Calculated properties

| Compound | Space group | Case | Functional | Remark | Work function Φ [eV] |
|---|---|---|---|---|---|
| Ru$_2$Al$_3$(0 0 1) | No. 139 | 14.2 Å thick | DFT-PBE | doubtful: the k-mesh, or the interpolation on it, may be too coarse | 3.4 |
| IrO$_2$ | - | (100) slab, thickness ≈ 11 Å, S substituted for the outermost O | DFT-PBE | - | 5.4 |
| TaNbN$_2$(10$\bar{1}$0) | No. 164 | 7.6 Å thick | DFT-PBEsol | - | 3.9 |
| W$_4$Re(1 0 0) | No. 12 | 6.5 Å thick | DFT-PBE | - | 4.5 |
| C54 TiGe$_2$(0 1 0) | - | 10.8 Å thick | DFT-PBE | - | 4.5 |
| PdNi$_2$(10$\bar{1}$0) | No. 164 | 4.6 Å thick | DFT-PBE | - | 4.8 |
| NbVN2 | P3m1 | (11-20) surface, 4.6 Å film | DFT-PBEsol | - | 3.7 |
| Hf$_2$Nb$_3$(0 1 0) | No. 69 | 9.8 Å thick | DFT-PBEsol | - | 3.9 |